Calculated properties

r2SCAN run on TaS2, sheet finished: electron work function = 6.07 eV
TPSS run on ZIS (ZnIn2S4), freestanding sheet, uniaxial ε = -3% along the shortest lattice translation (remark: doubtful) finished: electron work function = 6.40 eV
PBEsol run on TaMoSe4, freestanding sheet finished: electron work function = 5.48 eV
PBE run on iron phosphorus trisulfide (FePS3), freestanding sheet finished: electron work function = 5.17 eV
rSCAN run on NiSBr, freestanding sheet, uniaxial ε = +6% along the shortest lattice translation finished: electron work function = 5.57 eV
PBE run on yttrium monochloride (YCl), freestanding sheet, -1.2% in-plane biaxial strain finished: electron work function = 4.91 eV
PBEsol run on copper(II) oxide (CuO), freestanding sheet finished: electron work function = 5.35 eV
PBEsol run on ReSeTe, freestanding sheet (remark: doubtful) finished: electron work function = 4.08 eV
HSE03 run on SnGaSbTe4, freestanding sheet (remark: doubtful: the step to a band edge, which was taken from another method's bands, may not hold here) finished: electron work function = 5.01 eV
PBE run on NbO2, sheet, +1.6% uniaxial strain along a shortest lattice vector (remark: doubtful: the cells may differ in a second way, such as a distortion that only some of them made, so their differences needn't come from the stated change) finished: electron work function = 7.05 eV
r2SCAN run on NbSSe, freestanding sheet, +2% in-plane biaxial strain (remark: doubtful) finished: electron work function = 6.02 eV
PBE run on InAsSTe2, freestanding sheet (remark: doubtful) finished: electron work function = 5.67 eV
PBEsol run on HfTiSe2Te2, sheet, +1.5% uniaxial strain along a shortest lattice vector, other dimensions held (remark: doubtful) finished: electron work function = 4.94 eV
PBEsol run on niobium diselenide (NbSe2), freestanding sheet, uniaxial ΔL/L_0 = -1.2% along the in-plane direction orthogonal to a shortest lattice vector finished: electron work function = 5.56 eV
PBEsol run on ReWS2Se2, freestanding sheet, at the lattice parameters of NbWS2Se2 (remark: doubtful) finished: electron work function = 4.46 eV
LDA run on GeGaSbTe4, sheet (remark: doubtful) finished: electron work function = 5.24 eV
PBEsol run on ZrPbS2Se2, sheet (remark: doubtful) finished: electron work function = 6.05 eV
HSEsol run on HfPbSe2Te2, sheet (remark: doubtful: this k-mesh is coarse for a metal) finished: electron work function = 5.43 eV
r2SCAN run on MoReS4, freestanding sheet finished: electron work function = 4.64 eV
PBEsol run on TaWS2Se2, freestanding sheet (remark: doubtful) finished: electron work function = 5.39 eV
PBEsol run on HfVO4, freestanding sheet finished: electron work function = 5.94 eV
PBE run on HfSeTe, freestanding sheet, +1.2% in-plane biaxial strain finished: electron work function = 4.85 eV
HSE03 run on Ti2STe2Se, freestanding sheet, -0.5% in-plane biaxial strain finished: electron work function = 4.84 eV
optB86b-vdW run on germanium (Ge), freestanding sheet finished: electron work function = 4.79 eV
r2SCAN run on niobium disulphide (NbS2), freestanding sheet, +2% in-plane biaxial strain finished: electron work function = 6.28 eV
HSE06 run on SnSTe, sheet, on the lattice of MoSTe (remark: doubtful: this k-mesh is coarse for a metal) finished: electron work function = 5.81 eV
PBE run on Ti2Te3S, freestanding sheet, +3% in-plane biaxial strain finished: electron work function = 5.14 eV
vdW-DF-cx run on NbWMo2S5Se3, sheet, +2% biaxial strain in its plane (remark: doubtful) finished: electron work function = 5.76 eV
PBE run on HfZrBi2Br2, sheet finished: electron work function = 4.26 eV
rSCAN run on TiSSe, freestanding sheet (remark: doubtful) finished: electron work function = 5.56 eV
PBEsol run on CoPd5Br2, sheet finished: electron work function = 4.99 eV
PBEsol run on VSnSe4, freestanding sheet, ε = +2% along the shortest lattice translation, zero transverse strain finished: electron work function = 5.47 eV